When an O atom (bonded to 2 In and 1 Zn; 2.92 Å from the defect) at interstitial H (charge +1; as a hydroxyl; nearest metals Ga at 2.4 Å, In at 2.6 Å, Zn at 2.9 Å, In at 3.1 Å and In at 3.2 Å) in amorphous In-Ga-Zn-O (In:Ga:Zn = 5:1:6) is calculated with r²SCAN (remark: such values missed their lab check; a learned potential made the glass), the quadrupole coupling C_Q of ¹⁷O is 6.15 MHz and the field-gradient asymmetry η is 0.40.
We ran LAK on r2SCAN geometries on an In atom (bonded to 5 O; to 6 O without the defect; 2.45 Å from the defect) at an O vacancy (charge 0; the missing O was bonded to 3 In and 1 Ga; nearest metals In at 1.5 Å, Ga at 1.8 Å, In at 2.3 Å, In at 2.4 Å and Zn at 3.0 Å) in amorphous In-Ga-Zn oxide (In:Ga:Zn = 3:1:2) (remark: such values missed their lab check, which had only other elements; a learned potential made the glass; it may ionize in a larger cell) and found that its quadrupole coupling C_Q of ¹¹⁵In is -125 MHz.
When an ordered monolayer of the thiol C6H6S (R-SH → RS* + ½ H2, R = phenyl) on bare Pd(111) (3.81 molecules per nm², 2 per cell) is calculated with rev-vdW-DF2 (remark: not checked against measurements; r2SCAN+rVV10's magnetism here may be an artefact), the reaction energy per molecule (from the uncoated surface and the gas, negative if favourable) is -1.88 eV, the reaction energy per area (from the uncoated surface and the gas, negative if favourable) is -7.2 eV/nm² and the work function of the uncoated surface is 5.56 eV.
When the gas-phase reaction TaF5(AsH3) → TaF5 + AsH3 is calculated with a collision-limit estimate on PBE0-D3(BJ) (remark: not checked against measurements; at the collision or kT/h limit), the log10 of an upper bound on the high-pressure rate constant in s⁻¹ (300 °C) is 13.1.
We ran B2GP-PLYP-D3(BJ)//ωB97X-D3(BJ) on gaseous Ti(NMe2)3(OSiH3) (name: tris(dimethylamido)(siloxo)titanium) (remark: not checked against measurements) and found that its vertical ionization energy is 7.88 eV, its adiabatic ionization energy is 6.99 eV, its adiabatic electron affinity is 0.24 eV and its anion vertical detachment energy is 0.91 eV.
When a pair made of an aluminum vacancy and magnesium at the aluminum position in alpha-aluminum(III) oxide (R3̄c) (charge-state-specific ground-state geometry) is calculated with DD-r2SCAN (remark: the pair may not be bound; the supercell may bias an open shell's anisotropy; not checked against measurements), the lowest principal value of the elastic dipole (positive if it expands the crystal) (charge -3, Fermi level at the valence band top) is 7.2 eV, the middle principal value of the elastic dipole (positive if it expands the crystal) (charge -3, Fermi level at the valence band top) is 23.6 eV and the highest principal value of the elastic dipole (positive if it expands the crystal) (charge -3, Fermi level at the valence band top) is 26.9 eV.
We ran PBEsol on HSE06 geometries on a pair made of an oxygen vacancy and gallium at the hafnium position in HfZrO₄ (hafnium zirconate) (Pc) (polar orthorhombic phase, Hf and Zr in alternate (001) planes, charge -2, spin 1/2, on the O site with 2 Hf and 1 Zr at a mean 2.11 Å, about C1 symmetry, nucleus: Ga with 2 O at 1.97 to 2.04 Å, part of the defect, 3.05 Å from the atom with the most spin) and found that its quadrupole coupling eQVzz/h of ⁶⁹Ga is -35.6 MHz and its net spin on the atom (in its Voronoi cell) is 0.210 electrons.
We ran HSE06 on sulfur at the arsenic position in Al₃InAs₄ (P4̄3m) (chemically ordered alloy) (remark: a charge may not be stable; a further charge may be stable; this method missed its lab check) and found that its highest stable charge is 1 e and its lowest stable charge is -1 e.
When cleavage on the (101) plane of TaAl3 (I4/mmm) (D022 structure, cut between atomic planes 0.87 Å apart, with Al outermost on both sides) is calculated with RPBE on rescaled r2SCAN geometries (remark: not checked against measurements; may be of another magnetic state), the relaxed work of separation (both faces together, in the 1×1 cell) is 3.94 J/m², the rigid work of separation (both faces together, unrelaxed) is 4.01 J/m² and the peak traction (in rigid separation, estimated at r2SCAN's peak opening) is 24.1 GPa.
When SiH₂Cl₂* dissociating into SiH₂Cl* and Cl* on Ru/Si-terminated RuSi (CsCl type) (110) precovered with 6.2 CO per square nanometre (lateral cell area: 0.97 nm²) is calculated with harmonic transition-state theory on rev-vdW-DF2 (remark: this method missed its lab check on clean surfaces' barriers), the log10 of the forward rate constant in s⁻¹ (200 °C) is 2.4, the log10 of the forward rate constant in s⁻¹ (300 °C) is 4.2, the log10 of the forward rate constant in s⁻¹ (400 °C) is 5.4 and the log10 of the reaction probability per collision from the gas (300 °C, if the layer doesn't block it) is -3.2.
When the etch step (*O)2SiF2 + HF(g) + HF(g) → (*O)SiF3 + *OH + HF(g) (HF breaking the Si-O back bond, with a second HF as the proton's relay; once the site has reacted with 1 HF) on α-cristobalite SiO2(101) with 4.9 NH2 per nm² (1.63 nm² cell) is calculated with r2SCAN+rVV10 (remark: the surface is metastable, as it has a lower form), the highest occupied level of the slab (before the step, relative to vacuum) is -6.10 eV, the lowest unoccupied level of the slab (before the step, relative to vacuum) is -0.73 eV, the highest occupied level of the slab (after the step, with any gaseous product gone, relative to vacuum) is -5.97 eV and the lowest unoccupied level of the slab (after the step, with any gaseous product gone, relative to vacuum) is -0.77 eV.
When Al(iPr-amd)(CH₃)₂ adsorbed on the aluminum-terminated Ni₂Al₃(101̄1) slab (iPr-amd: N,N'-diisopropylacetamidinate) is calculated with detailed balance with unit sticking on optB88-vdW//rev-vdW-DF2 (remark: the same calculation in rev-vdW-DF2 missed its lab check on binding energies; some starts fell apart, so it may be short-lived), the log10 of the desorption rate constant in s⁻¹ (200 °C) is 2.0, the log10 of the desorption rate constant in s⁻¹ (300 °C) is 5.4 and the log10 of the desorption rate constant in s⁻¹ (400 °C) is 7.8.
We ran RPBE on r2SCAN geometries on potassium at the aluminum position in Al₃Ru₂ (I4/mmm) (lowest-energy inequivalent site, rich limits bounded by the elemental phases or spontaneous vacancy formation, competing compounds not considered) (remark: not checked against measurements) and found that its solution energy (Ru-rich, K from bulk K) is 5.58 eV and its solution energy (Al-rich, K from bulk K) is 6.70 eV.
When aqueous [Mn(C6H5O7)(H2O)3] (octahedral, quintet, ligand bound by 1 alcohol O and 2 carboxyl O, protonated at carboxyl O; ligand, in any protonation state: citrate) is calculated with ωB97M-V/SMD//B3LYP-D4 with no outer waters, the Wiberg bond order from Mn to the ligand's alcohol O is 0.66, the lowest Wiberg bond order from Mn to the ligand's carboxyl O is 0.22, the highest Wiberg bond order from Mn to the ligand's carboxyl O is 0.41, the lowest Wiberg bond order from Mn to water is 0.16 and the highest Wiberg bond order from Mn to water is 0.26.
When MoO₂F₂* dissociation to MoO₂F* + F* on CO/Mo(110) with 10.7 CO species/nm² (lateral cell area: 1.12 nm²) is calculated with RPBE//rev-vdW-DF2 (remark: the barrier may be too high, as the path starts above the reactants' lowest state; the layer rearranges into a higher form than its reference, and a lower one may exist), the energy of the transition state less that on the clean surface, both relative to the gas is 3.85 eV.
We ran HSE06 on an O vacancy with added F near the interface of SiO2 on Si0.75Ge0.25(110) strained to Si (0.3 Å into the amorphous SiO2 from interface 1) (remark: one site in one model; not checked against measurements) and found that its binding energy (positive if bound) relative to a free F atom (charge 0 before and after) is 3.78 eV, its binding energy (positive if bound) relative to a free F atom (Fermi level at the VBM of Si0.75Ge0.25) is 4.46 eV, its binding energy (positive if bound) relative to a free F atom (Fermi level at mid-gap of Si0.75Ge0.25) is 4.01 eV and its binding energy (positive if bound) relative to a free F atom (Fermi level at the CBM of Si0.75Ge0.25) is 4.05 eV.